CoBa3N2F in No. 123 was studied in r²SCAN, where its ratio of bulk modulus to shear modulus equals 2.05, its longitudinal wave velocity equals 4.28 km/s, its vt equals 2.33 km/s, its average sound velocity equals 2.60 km/s, its θ_Debye equals 279 K and its κL,min equals 0.65 W/m-K.
Within r²SCAN+rVV10, HgPuH2Cl8 in P-1 is found to have an average partial charge on mercury by Bader partitioning of 0.96 e, an average partial charge on plutonium by Bader partitioning of 2.26 e, an average partial charge on hydrogen by Bader partitioning of 0.38 e and an average partial charge on chlorine by Bader partitioning of -0.50 e.
ZrPt2In7 in I4/mmm was studied in r²SCAN, where its density of states at the Fermi level with spin-orbit coupling equals 0.29 per eV per atom.
Within r²SCAN+U, Pu2TlKBr8 in No. 10 is found to have a magnetic moment of 0.00 μB/atom.
CaAg2Cs2Cl6 in No. 12 was studied in r²SCAN+rVV10, where its VB1–VB2 splitting equals 0.04 eV.
Ga3CuSc2 in No. 156 was studied in r²SCAN, where its stiffness matrix element C11 equals 196 GPa, its stiffness matrix element C12 equals 69.5 GPa, its stiffness matrix element C13 equals 44.9 GPa, its stiffness matrix element C33 equals 151 GPa, its stiffness matrix element C44 equals 80.2 GPa and its stiffness matrix element C14 equals 2.5 GPa.
AlEr2Si2 in No. 71 was studied in r²SCAN, where its electric field gradient (EFG) Vzz at aluminum nuclei equals -1.70 ×10²¹ V/m², its quadrupole asymmetry parameter for aluminum equals 0.42, its magnitude of e²qQ/h at the Al site equals 6.02 MHz, its highest Al NQR frequency equals 1.75 MHz, its electric field gradient (EFG) Vzz at silicon nuclei equals 3.30 ×10²¹ V/m² and its quadrupole asymmetry parameter for silicon equals 0.81.
Within r²SCAN+rVV10, SnHgCl2 in No. 166 is found to have a V/N of 32.5 Å^3/atom.
Ti3Ni2Rh in P2/m was studied in r²SCAN, where its electric field gradient (EFG) Vzz at nickel nuclei equals -1.29 ×10²¹ V/m², its quadrupole asymmetry parameter for nickel equals 0.68, its magnitude of e²qQ/h at the Ni site equals 5.04 MHz, its highest Ni NQR frequency equals 2.71 MHz, its electric field gradient (EFG) Vzz at rhodium nuclei equals 6.42 ×10²¹ V/m² and its quadrupole asymmetry parameter for rhodium equals 0.44.
Pd5Ge2 in No. 15 was studied in r²SCAN, where its stiffness matrix element C46 equals 21.7 GPa.
Within r²SCAN, Pt4Ni3Sb in No. 139 is found to have a magnetic moment of 0.38 μB/atom.
Within r²SCAN, NaGeSbO5 in No. 15 is found to have a Sb 5p orbital occupancy per atom of 1.1, a centre of gravity of the occupied Sb 5p states with respect to the top of the valence band of -4.76 eV, an O 2p orbital occupancy per atom of 5.1 and a centre of gravity of the occupied O 2p states with respect to the top of the valence band of -2.18 eV.
ZnNiSc2C in No. 123 was studied in r²SCAN, where its C 2p orbital occupancy per atom equals 3.6 and its C 2p-band center vs. EF (occupied states) equals -3.69 eV.
Within r²SCAN, Pd2SrGeSi in No. 107 is found to have an incompressibility of 92 GPa.
Within r²SCAN, ZnCuNiNb in No. 99 is found to have a Bader volume averaged over Nb sites of 14.4 Å3, a Bader volume averaged over Ni sites of 13.0 Å3, a Bader volume averaged over Cu sites of 13.6 Å3 and a Bader volume averaged over Zn sites of 11.8 Å3.
PtLaCa2Ba in No. 123 was studied in r²SCAN, where its density of states at the Fermi level with spin-orbit coupling equals 0.75 per eV per atom.